Within r²SCAN, a Ga atom (bonded to 4 O; 3.56 Å from the defect) at an O vacancy holding one H (charge -1; as H on metal; the missing O was bonded to 3 In and 1 Ga; nearest metals In at 2.1 Å, In at 2.3 Å, Ga at 2.4 Å, In at 2.6 Å and Ga at 3.7 Å) in amorphous InGaZnO4 (remark: not checked against measurements; a learned potential made the glass; metals trap two of the electrons, and in HSE06 such forms are almost never as stable as charge +1; without the cell's charged background, about 0.2 eV higher per unit of positive charge; with the core hole its sign may differ) is found to have an initial-state Ga 1s binding-energy shift (relative to its element's mean in the defect-free film) of -0.11 eV and an initial-state Ga 1s binding-energy shift (relative to the same atom without the defect) of -0.02 eV.